We ran r2SCAN on an In atom (with a share of the trapped electrons; neighbours O at 2.12, 2.13, 2.21 and 2.27 Å; nearest metal In at 2.83 Å; 1.78 Å from the defect) at an O vacancy holding one H (charge -1; as H on metal; the missing O was bonded to 3 In and 1 Ga; nearest metals In at 1.6 Å, In at 1.8 Å, In at 2.2 Å, Zn at 3.5 Å and Ga at 3.6 Å) in InGaZnO4 in the amorphous state (remark: such values missed their lab check, which had only other elements; a learned potential made the glass; metals trap two of the electrons, and in HSE06 such forms are almost never as stable as charge +1) and found that its indium-115 quadrupolar coupling C_Q is -133 MHz and its asymmetry parameter η of the electric field gradient tensor is 0.71.

We ran HSE06-D3(BJ)//r2SCAN+rVV10 on the reaction N-[C3H7Cl2Si]* + HfCl4 → N-HfCl3* + [C3H7Cl2Si]Cl at a full inhibitor layer of trichloro(propyl)silane (bound by Si(nPr)Cl3 + H* → SiC3H7Cl2* + HCl; 2.6 per nm²), less one molecule per cell, on amorphous Si3N4 surface with 4.3 NH2 nm⁻² and 4.3 NH nm⁻² (1.16 nm² cell) (remark: not checked against measurements; an unconfirmed saddle; its edge-sharing tetrahedra may be unusually reactive; one patch of a glass that a learned potential made; the slab has a lower form) and found that its apparent activation energy relative to the separated reactants is 0.66 eV and its transition-state energy relative to the adsorbed state is 1.32 eV.